Calculated properties

Ca2Mg10Al3Ga in C2 / LDA (remark: doubtful: it includes the strain energy of another functional's geometry) / formation energy: -0.1 eV/atom
Ag4Cu in P4/mmm / HSE06 (remark: doubtful: it includes the strain energy of another functional's geometry) / formation energy: 0.0 eV/atom
TaPt2 in Cmcm / PET-MAD-S 1.6 (machine-learned potential) / formation energy: -0.8 eV/atom
LaTlInBiSe4 in P2/m / r²SCAN / formation energy: -1.0 eV/atom
Cs2UI5Br in I4mm / PBEsol / formation energy: -1.4 eV/atom
TiV2C2 in Immm / MACE-MPA-0 (machine-learned potential) / formation energy: -0.7 eV/atom
ScCoPtGa in F-43m / PET-OMat-S (machine-learned potential) / formation energy: -0.7 eV/atom
Al2Si2SO5 in Cm / SevenNet-l3i5 (machine-learned potential) / formation energy: -2.3 eV/atom